{"compound": "zirconium tetraiodide", "space_group": "#15", "method": "r2SCAN+SOC", "r2SCAN gap with the coupling [eV]": 1.77}
{"compound": "FrYMnSe3", "space_group": "Cmcm", "method": "r2SCAN+rVV10", "volume [Å³ per atom]": 30.9}
{"compound": "Ca3Pt3Al", "space_group": "#63", "method": "r²SCAN", "states at Fermi level with spin-orbit coupling [per eV per atom]": 0.39, "cohesive energy with spin-orbit coupling [eV/atom]": 4.61}
{"compound": "Ti6RhAl2", "space_group": "#189", "method": "r²SCAN", "states at the Fermi level per eV per atom of its element (Ti 3d)": 1.05, "states at the Fermi level per eV per atom of its element (Rh 4d)": 0.23, "states at the Fermi level per eV per atom of its element (Al 3p)": 0.25}
{"compound": "Zr4Co7Ge6", "space_group": "Im-3m", "method": "r²SCAN", "volume [Å³ per atom]": 14.2}
{"compound": "Cs3FeO3", "space_group": "#14", "method": "r2SCAN+U", "largest spin moment within a sphere [μB]": 3.67, "best other order less best altermagnet [meV per magnetic atom]": -35}
{"compound": "Na2TiV2O6", "space_group": "#12", "method": "HSE", "sizes of the largest moments within atomic spheres (V) [μB]": 1.51}
{"compound": "Ba3Sr4Mg2", "space_group": "#12", "method": "r²SCAN", "bulk modulus [GPa]": 12}
{"compound": "LaGeTe3", "space_group": "P21/c", "method": "r2SCAN+SOC", "valence spin splitting [meV]": 0.00, "valence spin splitting coefficient α [eV Å]": 0.00, "conduction spin splitting [meV]": 0.00, "conduction spin splitting coefficient α [eV Å]": 0.00}
{"compound": "Tl5AcTe4", "space_group": "#12", "method": "r2SCAN+rVV10", "electrons per atom (filled shells, Te 5s)": 1.7, "band centre from the valence band top (filled shells, Te 5s) [eV]": -10.34, "electrons per atom (filled shells, Te 5p)": 4.4, "band centre from the valence band top (filled shells, Te 5p) [eV]": -1.69}
{"compound": "Sm3OsO7", "space_group": "#63", "method": "HSE", "remark": "4f levels left out", "calculated least direct gap [eV]": 2.54}
{"compound": "(C6H10N2)(ClO4)2", "space_group": "P-1", "method": "r2SCAN+SOC", "valence spin splitting [meV]": 0.00, "valence spin splitting coefficient α [eV Å]": 0.00, "conduction spin splitting [meV]": 0.00, "conduction spin splitting coefficient α [eV Å]": 0.00}
{"compound": "KPb2Cl6", "space_group": "#136", "method": "r2SCAN+rVV10", "resistivity times mean free path along worst axis [×10⁻¹⁶ Ω m²]": 559}
{"compound": "Sr5Zn2Sn", "space_group": "#140", "method": "r²SCAN", "remark": "metallic, and in good metals electrons carry most of the heat", "bulk over shear modulus": 2.03, "longitudinal sound speed [km/s]": 3.27, "transverse sound speed [km/s]": 1.78, "mean sound speed [km/s]": 1.99, "Debye temperature [K]": 179, "minimum lattice thermal conductivity [W/(m K)]": 0.35}
{"compound": "Cu(VO)2(PO4)2", "space_group": "#14", "method": "r2SCAN+U", "electron density of states mass [m_e]": 8.9, "effective density of conduction states at 300 K [per cm³]": 6.6e+20, "distance to the next conduction band of its spin [eV]": 0.00, "hole mass [m_e]": 12, "hole density of states mass [m_e]": 13, "effective density of valence states at 300 K [per cm³]": 1.1e+21}
{"compound": "BaGaAs2", "space_group": "#15", "method": "r2SCAN+rVV10", "calculated least direct gap [eV]": 0.68}
{"compound": "TiNbSn", "space_group": "#139", "method": "r²SCAN", "net magnetic moment [μB per atom]": 0.00}
{"compound": "MnFeO3", "space_group": "Ibca", "method": "r2SCAN+U", "formation energy [eV per atom]": -1.84}
{"compound": "NbRu4Sn3", "space_group": "I4/mmm", "method": "r²SCAN", "states at the Fermi level per eV per atom of its element (Nb 4d)": 0.35, "states at the Fermi level per eV per atom of its element (Ru 4d)": 0.40, "states at the Fermi level per eV per atom of its element (Sn 5s)": 0.055, "states at the Fermi level per eV per atom of its element (Sn 5p)": 0.10}
{"compound": "CaRh6Ge4", "space_group": "#187", "method": "r²SCAN", "absorption of a small sphere in water (400 to 700 nm) [μm²/μm³]": 15, "absorption of a small sphere in water (700 to 1350 nm) [μm²/μm³]": 4.6}
{"compound": "La5Pt2Sb", "space_group": "#140", "method": "r²SCAN", "calculated band gap with spin-orbit coupling [eV]": 0.00}
{"compound": "La4CuGa3", "space_group": "#123", "method": "r²SCAN", "mean Bader basin volume (La) [Å³]": 24.6, "mean Bader basin volume (Cu) [Å³]": 24.5, "mean Bader basin volume (Ga) [Å³]": 28.8}
{"compound": "Ba4Sn3O10", "space_group": "#139", "method": "r²SCAN", "mean Bader basin volume (Ba) [Å³]": 22.7, "mean Bader basin volume (Sn) [Å³]": 9.6, "mean Bader basin volume (O) [Å³]": 13.7}
{"compound": "Mg6MnN5", "space_group": "#193", "method": "r²SCAN", "formation energy [eV per atom]": -0.79}
{"compound": "LaWBO6", "space_group": "#4", "method": "r²SCAN", "elastic constant (C44) [GPa]": 29.1, "elastic constant (C55) [GPa]": 34.5, "elastic constant (C66) [GPa]": 60.6, "elastic constant (C15) [GPa]": -8.7, "elastic constant (C25) [GPa]": -15.1, "elastic constant (C35) [GPa]": 10.3}
{"compound": "Ca2YSnO", "space_group": "#123", "method": "r²SCAN", "bulk modulus [GPa]": 70}
{"compound": "Cm(BF4)3", "space_group": "#176", "method": "r²SCAN", "hole mass (along c) [m_e]": 41}
{"compound": "Y4Mg5Ni2", "space_group": "P2/m", "method": "r²SCAN", "permittivity at 633 nm (ε1)": -6.9, "permittivity at 633 nm (ε2)": 12}
{"compound": "RbKFe4S6", "space_group": "#38", "method": "r²SCAN", "mean electron effective mass [electron masses]": 14.00}
{"compound": "CsSbS2", "space_group": "#14", "method": "r2SCAN+rVV10", "electron mass (along c) [m_e]": 0.25, "electron mass (along b) [m_e]": 1.7, "electron mass (normal to the bc plane) [m_e]": 8.8}
{"compound": "NiZr2N2", "space_group": "#139", "method": "r²SCAN", "plasma frequency [eV]": 4.75, "rms Fermi velocity [×10⁵ m/s]": 5.14, "resistivity times mean free path [×10⁻¹⁶ Ω m²]": 12.0, "lowest plasma frequency [eV]": 3.59, "highest plasma frequency [eV]": 5.23, "resistivity times mean free path along best axis [×10⁻¹⁶ Ω m²]": 10.5}
{"compound": "NaCuSc2Cl8", "space_group": "#2", "method": "r2SCAN+rVV10 shifted to the HSE06 gap", "calculated onset above band gap [eV]": 0.55, "onset of direct absorption at 10 per μm [eV]": 3.19, "direct absorption at 589 nm [per μm]": 0.00, "efficiency of an ideal solar cell 0.5 μm thick by direct absorption [%]": 3.3}